formula & symmetry & case & method & result \\
\hline
Ta₂WVS₈ & P3m1, trigonal & neutral vanadium-on-Ta antisite (site 1 of 2), 36 atoms/cell & rVV10 & avg. 1NN radial relaxation around the defect (+ outward, − inward) -0.058 Å; maximum atomic displacement in the host lattice 0.059 Å \\
TiVO$_{4}$ & P2$_{1}$/m & (010) slab, 11.0 Å slab & HISS & ionisation energy 7.37 eV \\
AlB$_{2}$ & P6/mmm & - & SOGGA & D(E) averaged from about 0.4 eV below to about 0.4 eV above E$_{F}$ 0.124 states/eV per atom \\
SnSi$_{15}$ & Cm & neutral Sn-on-Si antisite defect ($\mathrm{Sn_{Si}}$) (site 4 of 15), 48-atom host supercell, Sn-rich regime & PBEsol & formation energy 0.51 eV \\